Within r2SCAN+U+rVV10, LiV2Cl6 in P312 is found to have an E_f of -1.64 eV atom⁻¹.
AgLuF4 in P-6 was studied in HSE06, where its E_f equals -3.17 eV atom⁻¹.
Within r²SCAN, CoCs4O2I in C2/c is found to have an E_f of -1.20 eV atom⁻¹.
Within r2SCAN+rVV10, Ba2SnTe3 in P-3m1 is found to have an E_f of -1.45 eV atom⁻¹.
Within r2SCAN+rVV10, CdY2Na2Te5 in P3m1 is found to have an E_f of -1.35 eV atom⁻¹.
Within r²SCAN, TlLuLi in P6_3/mmc is found to have an E_f of -0.33 eV atom⁻¹.
Tl2SnF6 in Fm-3m was studied in r²SCAN, where its E_f equals -2.43 eV atom⁻¹.
TaSiAs in P4/nmm was studied in r2SCAN+rVV10, where its E_f equals -0.57 eV atom⁻¹.
Within PBE, PdIrB in Fdd2 is found to have an E_f of -0.28 eV atom⁻¹.
H-phase AlTi2N was studied in PBE, where its E_f equals -1.17 eV atom⁻¹.
Cu2RbH3 in Cmcm was studied in r²SCAN, where its E_f equals -0.09 eV atom⁻¹.
FeGe3O8 in P2/m was studied in r2SCAN+U, where its E_f equals -1.73 eV atom⁻¹.